Relaxed structures from a DFT study of an O vacancy near the interface of SiO2 on Si0.5Ge0.5(001) strained to Si

They can include metastable forms and reference structures, such as a clean host or a free molecule. Learned potentials proposed many of the starting structures, and made any amorphous part.

A reaction's end (Ge44H8O68Si89), relaxed in HSE06:
209
Lattice="10.8886 0 0 0 10.8886 0 0.5626 0.159 30.5215" pbc="T T T"
O 2.855 8.115 0.118
O 8.345 2.63 0.255
Si 4.407 4.109 0.598
Si 1.683 7.039 0.565
Si 3.933 9.272 0.599
Si 1.306 1.19 0.69
Si 7.263 1.481 0.73
Si 9.408 3.75 0.836
Si 7.5 7.304 0.78
Si 9.131 9.063 0.755
Si 2.812 5.365 1.847
Ge 5.613 8.195 1.94
Ge 5.704 2.743 2.027
Si 8.295 5.453 2.02
Ge 0.136 8.184 1.957
Si 2.799 10.824 1.983
Ge 0.105 2.61 2.147
Si 8.267 10.784 2.11
Ge 4.2 1.344 3.348
Ge 4.199 6.733 3.304
Si 1.539 4.055 3.376
Ge 9.709 6.755 3.433
Si 1.487 9.509 3.424
Ge 9.618 1.24 3.54
Si 6.998 4.109 3.47
Si 6.873 9.521 3.482
Si 2.876 8.145 4.744
Si 2.884 2.736 4.78
Si 8.32 2.734 4.849
Ge 0.18 5.365 4.847
Ge 5.548 5.4 4.83
Si 8.305 8.165 4.793
Ge 0.142 10.781 4.915
Ge 5.526 10.87 4.868
Ge 1.547 1.354 6.221
Ge 6.964 1.366 6.247
Si 4.188 4.055 6.238
Ge 1.573 6.788 6.219
Ge 6.975 6.792 6.221
Si 4.154 9.482 6.222
Si 9.665 4.039 6.253
Si 9.611 9.462 6.27
Si 2.875 5.398 7.65
Si 8.309 5.384 7.62
Ge 0.154 8.151 7.642
Ge 5.583 8.189 7.636
Si 2.843 10.831 7.629
Si 8.294 10.843 7.647
Ge 0.163 2.72 7.667
Ge 5.591 2.754 7.658
Ge 4.187 1.339 9.019
Ge 9.656 6.748 9.036
Ge 9.639 1.33 9.073
Si 1.553 4.06 9.061
Si 6.994 4.077 9.066
Ge 4.211 6.788 9.07
Si 1.517 9.51 9.054
Si 6.957 9.528 9.059
Si 8.312 8.156 10.402
Si 2.899 2.731 10.454
Si 8.316 2.742 10.484
Ge 5.619 5.404 10.485
Ge 11.047 5.372 10.463
Si 2.866 8.198 10.461
Ge 11.035 10.829 10.488
Ge 5.564 10.879 10.455
Si 9.607 9.467 11.831
Ge 1.577 1.345 11.867
Ge 6.925 1.391 11.893
Si 4.235 4.055 11.88
Si 9.675 4.06 11.894
Ge 1.557 6.77 11.862
Ge 7.02 6.809 11.884
Si 4.18 9.564 11.869
Ge 10.98 8.115 13.228
Ge 5.603 8.248 13.218
Si 8.231 10.788 13.191
Ge 11.091 2.728 13.273
Si 2.938 5.408 13.269
Si 8.36 5.413 13.3
Si 2.885 10.882 13.342
Ge 5.573 2.783 13.397
Ge 9.623 1.243 14.503
Ge 4.295 6.849 14.65
Si 1.486 9.44 14.581
Si 1.62 4.074 14.665
Si 6.925 9.537 14.707
Si 7.036 4.151 14.755
Ge 9.659 6.781 14.778
Ge 4.189 1.382 14.861
Si 10.957 10.728 15.87
Si 8.393 2.656 15.958
Si 2.83 8.162 15.998
Ge 11.157 5.388 16.096
Si 8.284 8.235 16.109
Si 3.045 3.001 16.243
Ge 5.861 5.727 16.153
Ge 5.63 10.875 16.236
O 1.096 0.897 16.581
Si 10.091 3.616 17.236
Si 7.347 1.187 17.445
Si 4.27 4.61 17.379
Si 1.855 6.574 17.419
Si 4.008 9.557 17.433
Si 9.461 9.766 17.375
Si 0.816 2.013 17.72
O 2.307 2.664 17.722
Ge 7.01 7.179 17.849
O 3.101 5.637 17.932
O 8.443 10.945 17.923
H 3.084 10.506 18.113
O 5.091 4.006 18.649
H 9.64 4.032 18.576
O 6.891 2.069 18.744
O 1.135 7.205 18.735
O 10.03 8.963 18.687
O 11.222 1.214 19.043
Si 5.412 8.545 18.972
Si 6.396 3.455 19.418
O 7.615 4.527 19.518
Si 10.692 7.715 19.483
O 9.651 6.469 19.61
O 5.974 9.899 19.735
Si 8.076 6.069 19.811
O 4.993 7.534 20.209
Si 10.979 1.342 20.631
O 5.908 3.17 20.914
O 11.148 8.269 20.933
O 9.405 1.324 21.05
O 0.747 2.744 21.046
O 4.677 0.867 21.235
Si 5.695 10.509 21.211
O 0.765 10.913 21.307
O 7.833 6.328 21.419
O 3.31 3.054 21.514
Si 4.754 2.405 21.729
O 7.097 0.141 21.785
O 1.691 5.093 21.822
Si 4.755 7.769 21.802
Si 10.99 9.556 21.897
Si 1.824 3.47 21.997
Si 8.642 0.362 22.116
O 3.224 7.345 22.094
O 5.024 9.337 22.109
O 9.4 9.821 22.095
Si 2.41 6.153 22.81
O 5.748 6.933 22.77
Si 7.208 6.219 22.939
O 5.245 2.536 23.262
O 0.793 9.246 23.317
O 6.967 4.649 23.35
O 1.455 2.947 23.474
O 8.727 1.001 23.587
O 3.488 5.262 23.625
O 1.374 6.755 23.878
Si 6.163 3.502 24.176
H 1.857 3.324 24.262
O 9.9 7.67 24.397
Si 0.567 8.054 24.385
Si 8.483 7.109 24.92
Si 8.037 1.196 25.026
O 7.166 2.557 25.012
O 5.186 4.229 25.241
Si 3.816 5.067 25.181
H 6.238 6.672 25.444
O 7.103 10.792 25.381
H 6.446 6.009 25.7
O 2.595 4.174 25.77
O 1.071 8.514 25.839
O 8.803 5.816 25.894
O 3.901 6.503 25.899
O 7.877 8.332 25.864
O 9.247 1.389 26.08
O 5.372 8.756 26.216
H 2.617 10.498 26.15
Si 6.83 9.493 26.326
O 0.718 2.604 26.703
Si 4.432 7.63 26.938
Si 1.974 9.389 26.864
Si 1.991 3.505 27.113
Si 10.092 2.216 27.172
O 9.325 3.628 27.443
Si 8.974 5.222 27.394
O 3.127 8.412 27.492
O 3.155 2.61 27.784
O 6.904 10.102 27.847
O 5.34 4.122 27.915
O 1.017 9.995 28.019
O 1.598 4.7 28.112
O 10.194 6.026 28.129
O 5.271 6.815 28.073
O 5.393 1.413 28.245
O 7.576 5.467 28.175
O 10.265 1.194 28.425
Si 4.595 2.799 28.493
Si 6.013 5.454 28.569
Si 6.178 0.17 28.948
Si 0.555 5.511 29.035
Si 10.961 10.763 29.08
O 9.884 9.716 29.699
O 1.399 6.682 29.765
O 5.125 10.153 29.789
O 7.265 0.849 29.932
H 7.78 7.213 29.871
O 4.417 3.123 30.073
O 10.829 4.488 30.107
H 2.476 2.215 30.204
O 5.821 5.332 30.181
O 0.919 0.308 30.38

A reaction's end (Ge44H8O68Si89), relaxed in HSE06:
209
Lattice="10.8886 0 0 0 10.8886 0 0.5626 0.159 30.5215" pbc="T T T"
O 2.888 8.178 0.211
O 8.408 2.709 0.325
Si 4.382 4.198 0.723
Si 1.722 7.112 0.68
Si 3.941 9.345 0.715
Si 1.338 1.222 0.759
Si 7.292 1.615 0.848
Si 7.529 7.371 0.798
Si 9.162 9.136 0.766
Si 9.505 3.785 0.923
Si 2.8 5.424 1.965
Si 8.342 5.516 2.03
Ge 5.643 8.234 1.984
Ge 0.143 8.263 2.014
Ge 5.719 2.845 2.122
Si 8.281 10.841 2.143
Si 2.806 10.877 2.087
Ge 0.128 2.6 2.251
Ge 4.224 1.404 3.408
Ge 4.223 6.786 3.365
Si 1.539 4.08 3.451
Si 7.042 4.194 3.519
Ge 9.724 6.81 3.468
Si 1.489 9.559 3.5
Si 6.892 9.564 3.514
Ge 9.616 1.253 3.615
Si 2.894 2.77 4.835
Si 2.88 8.179 4.79
Si 8.309 8.202 4.822
Si 8.321 2.77 4.888
Ge 0.168 5.395 4.885
Ge 5.567 5.448 4.877
Ge 5.536 10.899 4.899
Ge 0.138 10.805 4.987
Ge 1.571 6.807 6.244
Si 4.157 9.516 6.249
Ge 1.55 1.385 6.257
Ge 6.963 1.393 6.273
Si 4.2 4.087 6.267
Si 9.661 4.068 6.287
Ge 6.98 6.837 6.254
Si 9.603 9.476 6.311
Si 8.294 5.405 7.636
Si 2.836 10.848 7.648
Ge 0.154 2.739 7.687
Ge 5.578 2.763 7.675
Si 2.867 5.412 7.665
Ge 0.141 8.152 7.661
Ge 5.573 8.214 7.656
Si 8.28 10.858 7.666
Ge 4.174 1.35 9.031
Ge 9.638 6.755 9.048
Si 1.503 9.516 9.049
Ge 9.628 1.338 9.075
Si 1.544 4.07 9.07
Si 6.979 4.086 9.061
Ge 4.199 6.8 9.07
Si 6.943 9.542 9.072
Si 2.838 8.194 10.445
Si 8.286 8.156 10.405
Si 2.874 2.728 10.456
Si 8.29 2.742 10.464
Ge 5.592 5.397 10.467
Ge 11.016 5.363 10.455
Ge 11.014 10.822 10.474
Ge 5.541 10.879 10.457
Ge 1.522 6.762 11.83
Si 9.588 9.465 11.816
Si 4.146 9.554 11.842
Ge 1.544 1.331 11.851
Ge 6.907 1.393 11.868
Si 9.643 4.041 11.873
Si 4.212 4.052 11.862
Ge 6.989 6.787 11.861
Ge 11.036 2.693 13.247
Si 2.881 5.387 13.224
Ge 10.946 8.09 13.199
Ge 5.547 8.208 13.168
Si 8.215 10.796 13.157
Si 8.318 5.378 13.268
Si 2.842 10.854 13.31
Ge 5.546 2.765 13.363
Ge 9.586 1.229 14.518
Si 1.443 9.412 14.549
Si 1.565 4.04 14.608
Ge 4.209 6.83 14.591
Si 6.889 9.511 14.6
Si 7.001 4.113 14.728
Ge 9.624 6.736 14.725
Ge 4.152 1.354 14.796
Si 10.914 10.672 15.852
Si 8.344 2.632 15.981
Ge 11.11 5.338 16.047
Ge 5.749 5.674 16.045
Si 2.773 8.138 15.975
Si 8.228 8.207 15.99
Ge 5.592 10.817 16.121
Si 2.987 2.953 16.162
O 1.075 0.769 16.624
Si 10.097 3.549 17.215
Si 4.182 4.554 17.296
Si 9.399 9.68 17.313
Si 7.277 1.075 17.366
Si 1.791 6.527 17.371
Si 3.975 9.562 17.361
Ge 6.873 7.16 17.625
Si 0.807 1.943 17.704
O 2.291 2.603 17.656
O 3.034 5.586 17.874
O 8.39 10.863 17.861
H 3.076 10.535 18.036
O 4.954 3.863 18.547
H 9.801 3.965 18.597
O 9.946 8.866 18.625
O 6.684 1.842 18.673
O 1.046 7.111 18.694
Si 5.344 8.522 18.897
O 7.566 4.298 18.973
O 11.233 1.232 19.077
Si 6.3 3.308 19.231
Si 7.938 5.863 19.305
O 9.505 6.339 19.409
Si 10.565 7.582 19.399
O 5.993 9.803 19.717
O 4.751 7.535 20.068
Si 10.969 1.214 20.663
O 5.932 3.15 20.787
O 7.301 6.013 20.77
O 10.968 8.067 20.889
O 9.382 1.194 21.044
O 4.708 0.834 21.172
O 0.76 2.544 21.244
Si 5.672 10.431 21.182
O 0.697 10.701 21.217
O 3.344 3.023 21.443
Si 4.797 2.38 21.646
Si 4.605 7.711 21.679
Si 10.895 9.373 21.842
O 7.056 10.931 21.828
O 1.652 4.95 21.956
O 4.919 9.267 22.03
Si 8.614 0.242 22.119
Si 1.887 3.334 22.079
O 3.094 7.278 22.064
O 9.32 9.678 22.076
Si 7.067 6.031 22.361
O 5.653 6.814 22.526
Si 2.364 6.081 22.871
H 8.212 6.752 22.897
O 6.989 4.586 23.102
O 5.28 2.534 23.183
O 0.718 9.097 23.256
O 8.789 0.876 23.586
O 1.726 2.782 23.584
O 3.528 5.295 23.669
O 1.317 6.673 23.946
Si 6.244 3.501 24.051
H 2.128 3.243 24.324
Si 0.612 8.032 24.461
H 7.452 7.277 24.731
O 9.953 7.739 24.778
O 7.266 2.566 24.874
Si 8.16 1.23 25.02
O 5.379 4.301 25.16
Si 4.01 5.141 25.19
Si 8.619 7.381 25.598
O 7.295 10.845 25.553
O 1.327 8.594 25.782
O 2.813 4.28 25.874
O 4.223 6.591 25.852
O 9.382 1.552 26.021
O 8.834 5.925 26.283
O 5.673 8.811 26.291
H 2.761 10.623 26.253
O 8.271 8.597 26.632
Si 7.031 9.651 26.62
O 0.793 2.767 26.674
Si 4.67 7.704 26.937
Si 2.156 9.444 26.883
Si 2.049 3.657 27.148
Si 10.214 2.283 27.183
O 3.344 8.475 27.457
O 9.423 3.635 27.627
Si 9.003 5.201 27.712
O 3.092 2.716 27.937
O 5.255 4.245 27.999
O 1.593 4.88 28.083
O 5.455 6.9 28.114
O 1.149 9.937 28.057
O 6.9 10.316 28.076
O 5.337 1.546 28.347
O 10.427 1.18 28.356
O 7.596 5.314 28.482
O 10.151 6.049 28.495
Si 4.54 2.919 28.609
Si 6.017 5.502 28.702
Si 6.116 0.356 29.121
Si 11.087 10.763 29.073
Si 0.634 5.546 29.189
O 9.968 9.77 29.713
O 1.478 6.732 29.877
H 7.775 7.301 29.895
O 5.073 10.318 29.936
O 7.204 1.051 30.071
O 4.405 3.218 30.192
H 2.51 2.303 30.333
O 11.077 4.426 30.253
O 5.729 5.456 30.299
O 1.026 0.337 30.375
